rev-vdW-DF2//r2SCAN+rVV10 predicts that the reaction Ru(tmm)(CO)3 → Ru(tmm)(CO)2* + CO* (Ru(tmm)(CO)3 = tricarbonyl(trimethylenemethane)ruthenium) on pristine TiC(100) (simulation cell cross-section 1.21 nm²) (remark: not checked against measurements) has a reaction energy from the separated reactants to the adsorbed products, with the surface annealed of -1.13 eV. transition-state theory on rev-vdW-DF2//r2SCAN+rVV10 gives the reaction O-H* + HfCpCl3 → O-HfCl3* + CpH (HfCpCl3 = trichloro(cyclopentadienyl)hafnium) at a full inhibitor layer of butanethiol (bound by BuSH + OH* → C4H9S* + H2O; 3.3 per nm²) on amorphous HfO2 with 6.7 OH per nm² (1.19 nm² cell, gas at 10 Pa) (remark: not checked against measurements; a surface atom is drawn up, over an unknown barrier; an unconfirmed saddle; one patch of a glass that a learned potential made; the separated products may be too high; with estimated vibrations) a lg(r_net / s⁻¹) per site, competing pathways excluded, T = 150 °C of -12.7, a lg(r_net / s⁻¹) per site, competing pathways excluded, T = 250 °C of -10.6 and a lg(r_net / s⁻¹) per site, competing pathways excluded, T = 350 °C of -9.2. transition-state theory on ωB97M-V//r2SCAN+rVV10 predicts that bis(ethylcyclopentadienyl)ruthenium adsorbed on a full inhibitor layer of aniline (bound by aniline → C6H6N* + H*; 2.7 per nm²) on bare amorphous Al2O3 surface (simulation cell cross-section 1.11 nm²) (remark: not checked against measurements; one patch of a glass that a learned potential made; with estimated vibrations) has an Arrhenius E_des for intact molecular desorption at 250 °C of 1.44 eV, a log10(k_des/s⁻¹) for molecular desorption at 150 °C of 1.0, a log10(k_des/s⁻¹) for molecular desorption at 250 °C of 4.3 and a log10(k_des/s⁻¹) for molecular desorption at 350 °C of 6.6. optB88-vdW//r2SCAN+rVV10 predicts that the reaction Cl* + Si3H8 → H* + SiH(SiH3)2Cl on Si0.5Ge0.5(100)-(2×1), with one Cl on each dimer atom (1.22 nm² cell) (remark: r2SCAN+rVV10 missed its lab check on barriers; one random arrangement of the alloy) has an activation barrier from the adsorbed state of 1.34 eV and a saddle-point energy relative to the isolated reactants of 0.88 eV. r2SCAN+rVV10 predicts that the reaction Mo(MeCp)(CO)2(NO) → Mo(MeCp)(CO)(NO)* + CO (Mo(MeCp)(CO)2(NO) = dicarbonyl(methylcyclopentadienyl)(nitrosyl)molybdenum) on amorphous WO3 with 4.1 OH per nm² (a model of tungsten's native oxide) (1.46 nm² cell) (remark: one patch of a glass that a learned potential made) has a length of the Mo-O bond created by the reaction, measured in the product of 2.08 Å. transition-state theory on r2SCAN+rVV10 predicts that HfCl4 adsorbed on a full inhibitor layer of acetic acid (bound by AcOH → C2H3O2* + ½ H2; 5.2 per nm²), less one molecule per cell, on distorted bare cubic TaN(100) surface (supercell area 1.54 nm², p_gas = 10 Pa) (remark: not checked against measurements; its electronic state is in doubt; the ideal slab's distortion is peculiar to this cell; with estimated vibrations) has a log10 of the equilibrium fractional coverage of the molecular (non-dissociated) precursor state at 250 °C, ignoring its reactions of 0.0. transition-state theory on r2SCAN+rVV10 gives the reaction [C6H6N]* + Ru(tmm)(CO)3 → [C6H6N]Ru(tmm)(CO)2* + CO (Ru(tmm)(CO)3 = tricarbonyl(trimethylenemethane)ruthenium) at a full inhibitor layer of aniline (bound by aniline + OH* → C6H6N* + H2O; 4.3 per nm²) on OH-terminated amorphous InGaZnO4 (6.9 OH nm⁻²) (supercell area 1.16 nm², p_gas = 10 Pa) (remark: not checked against measurements; from a constrained structure, not a true saddle; one patch of a glass that a learned potential made; the final products' energy is unknown; the slab has a lower form; with estimated vibrations) a lg(r_net / s⁻¹) per site, competing pathways excluded, T = 150 °C of -42.1, a lg(r_net / s⁻¹) per site, competing pathways excluded, T = 250 °C of -34.2 and a lg(r_net / s⁻¹) per site, competing pathways excluded, T = 350 °C of -28.8. transition-state theory on ωB97M-V//r2SCAN+rVV10 gives HfCl4 adsorbed on a full inhibitor layer of octylphosphonic acid (bound by OctPO3H2 + NH2* → PC8H18O3* + NH3; 4.3 per nm²) on amorphous Si3N4 film surface with NH2 and NH site densities of 4.3 and 4.3 nm⁻², respectively (simulation cell cross-section 1.16 nm²) (remark: not checked against measurements; one patch of a glass that a learned potential made; the slab has a lower form; with estimated vibrations) a log10(k_des/s⁻¹) for molecular desorption at 150 °C of 11.2, a log10(k_des/s⁻¹) for molecular desorption at 250 °C of 12.2 and a log10(k_des/s⁻¹) for molecular desorption at 350 °C of 12.9.